| formula | space group | case | theory | remark | result |
|---|---|---|---|---|---|
| hexagonal YGaO3 | P63cm | P substituting for O (site 3 of 4), 1 in 18 | LDA | doubtful: it includes the strain energy of another functional's geometry | substitution energy 7.88 eV |
| SrCa2V2O8 | C2/m | - | PBEsol | doubtful: two programs disagree under PBEsol | hole effective mass mh* harmonically averaged over directions 2.426 mₑ |